Calculated properties

## InBP2 (P3m1)
DFT-PBE results
minimum optical phonon frequency ω_min at the Γ point (imaginary modes negative): 80.62 cm^-1

## Ag1 Al5 (C2/m), (100)-oriented surface, t_film = 14.0 Å
WC results
density of electronic states g(E) within roughly 0.2 eV on either side of the Fermi level: 0.388 states/eV per atom

## Mo1 Te2, neutral tellurium-site vacancy in a sheet, supercell size: 36 atoms
DFT-PBEsol results
IP: 4.96 eV

## CaCN2 (R-3m), neutral C vacancy, 52-atom cell, from the pure elements
SevenNet-l3i5 (machine-learned potential) results
formation energy: 2.25 eV